{"compound": "α-quartz GeO2", "system": "N-for-O substitution, most stable geometry for each charge state", "method": "DD-r2SCAN", "remark": "not checked against measurements", "relaxation volume ΔV_rel of the 0 charge state [Å³]": 2.1}
{"compound": "gaseous MoCp2H", "system": "name: bis(cyclopentadienyl)hydridomolybdenum", "method": "binary-encounter-Bethe (BEB) theory on Hartree-Fock orbitals with an ωB97M-V threshold", "remark": "not checked against measurements; Hartree-Fock's electronic state may differ from DFT's", "peak total electron-impact ionisation cross-section [Å²]": 27.7, "electron energy at which the ionization cross section peaks [eV]": 72}
{"compound": "α-AlF3(01-12) at its fivefold-coordinated site", "system": "reaction Al* + 3 F* + 2 Zn(C2H5)2(g) → Al vacancy + AlF(C2H5)2(g) + 2 ZnF(C2H5)(g) at a top Al atom (originally bonded to 5 F), 1.92 nm² slab cell", "method": "rev-vdW-DF2//r2SCAN+rVV10", "remark": "r2SCAN+rVV10 missed its lab check on which materials etch", "overall reaction energy, normalized per atom removed [eV]": 6.04}
{"compound": "interstitial F in amorphous In-Ga-Zn oxide (In:Ga:Zn = 2:2:1)", "system": "mean over sites, Fermi level at the conduction band minimum, against ½F2", "method": "hybrid DFT (HSE06)", "remark": "a learned potential made the glass; not checked against measurements", "energy required to form the defect in charge state -1 [eV]": -3.19}
{"compound": "Si", "system": "interstitial H neighboring a Sn substitutional, net charge +1 e", "method": "DFT (r2SCAN)", "remark": "such values missed their lab check; one k-point can split like atoms by about 0.3 eV; the frozen core may make Si's shifts 10 to 20% too large", "Si 2p ΔBE (initial state, defective minus perfect crystal, 4-atom average at 4.2 Å from the defect center) [eV]": 0.30, "Si 2p XPS binding energy shift from the pristine host (initial-state approximation, one atom 4.4 Å away from the defect center) [eV]": 0.34}
{"compound": "substitutional Cl at a site 4.4 Å below the Mo(110) surface", "method": "BEEF-vdW on rescaled rev-vdW-DF2 geometries", "remark": "the same calculation in rev-vdW-DF2 missed its lab check on pure metals", "ΔE for host + HCl(g) → host with Cl replacing one Mo + ½ H2(g) + Mo(s) [eV]": 3.92}
{"compound": "alpha-quartz SiO2", "system": "Al-for-Si substitution, charge 0, spin 1/2, about C1 symmetry, nucleus: Si with 4 O at 1.59 to 1.67 Å, 1.67 Å from the atom with the most spin", "method": "DD-PBE0 on HSE06 geometries", "remark": "HSE06, which gave the structure, may spread the hole too far; the isotropic part lacks core polarization", "²⁹Si isotropic hyperfine coupling constant [MHz]": 34.8, "A_dip(²⁹Si) (A∥ = A_iso + 2A_dip) [MHz]": -0.84}
{"compound": "InGaZnO4", "space_group": "P2/m", "system": "Sn on Ga's site next to a vacancy of O, with its cations ordered, on the O site with 2 Ga + 2 Zn neighbours at a mean 1.99 Å, net spin 0 μB at charge +3 and 1 μB at charge +2, in a metastable form at charge +3", "method": "DFT (r2SCAN)", "remark": "one charge is never the lowest (negative U); the pair isn't bound at some charges; one charge would lose its carrier to a band; the carrier changes its orbital on the way; such barriers missed their lab check, and real ones can be far lower", "activation barrier for capture of an electron at charge +3, Marcus model [eV]": 0.13, "hole capture barrier Eb (classical, CCD, initial charge state q = +2) [eV]": 0.33, "ΔEb for h⁺ capture (Marcus), initial charge state +2 [eV]": 0.31}
{"compound": "the reaction Mo(NH)(OH)Cl* → Mo(NH)Cl* + OH* on Mo/N-terminated β-Mo2N(001)", "method": "r2SCAN+rVV10//rev-vdW-DF2", "remark": "this method puts whole depositions too far uphill", "reaction energy for separately adsorbed reactants and products [eV]": 0.30}
{"compound": "first transition state in the aqueous cleavage of the Hf-O bond of Hf(OH)3-OTi(OH)3 (a cluster model of doped or mixed HfO2) by HCl", "system": "3 further explicit waters, etchant at 1 mol/L, its parts already together, a path on which the metal first binds the new group; at this point: Hf-Cl forms", "method": "ωB97M-V/SMD//B3LYP-D4", "WBI of the Hf–O bond to the leaving group": 0.72, "intrinsic atomic orbital partial charge on the central hafnium atom [e]": 1.73, "IAO partial charge of the leaving oxygen atom [e]": -0.76, "Hf-Cl Wiberg bond order (forming bond)": 0.18}
{"compound": "dissociative (e,2e) reaction of gas-phase AgH leading to H⁺ and atomic Ag", "method": "B2GP-PLYP-D3(BJ)//ωB97X-D3(BJ)", "remark": "not checked against measurements", "thermochemical threshold Eth(0 K) [eV]": 15.73}
{"compound": "2H-MoSe2", "space_group": "P63/mmc", "system": "interstitial Al", "method": "hybrid DFT (HSE06)", "remark": "a lower state may be missing; a further charge may be stable; a charge may not be stable; this method missed its lab check", "upper limit of the stable charge-state range [e]": 3}